* Rh6IrPt intermetallic (P4/mmm, #123): r²SCAN L* (CIELAB colour) 92, colour parameter a* -1, CIE b* 3, C*ab 3
* FeRh4AgGa2 intermetallic (P4/mmm, #123): r²SCAN L* (CIELAB colour) 80, colour parameter a* 0.00, CIE b* 2, C*ab 2
* calcium indium bismuth antimonide Ca2InBiSb (P21/m, #11): r2SCAN+rVV10 L* (CIELAB colour) 71, colour parameter a* 3, CIE b* 3, C*ab 4
* hafnium molybdenum germanide HfMoGe (Pnma, #62): r²SCAN L* (CIELAB colour) 77, colour parameter a* -1, CIE b* 2, C*ab 2
* La2MgAl3 intermetallic (P63/mmc, #194): r²SCAN L* (CIELAB colour) 84, colour parameter a* -3, CIE b* 1, C*ab 3
* Hf4Rh2In5 intermetallic (P2/m, #10): r²SCAN L* (CIELAB colour) 78, colour parameter a* 3, CIE b* 3, C*ab 4
* TaPt12Al3 intermetallic (P4/mmm, #123): r²SCAN L* (CIELAB colour) 82, colour parameter a* -1, CIE b* -1, C*ab 2
* CdSnBi2 intermetallic (Fm-3m, #225): r2SCAN+rVV10 L* (CIELAB colour) 90, colour parameter a* -2, CIE b* -5, C*ab 5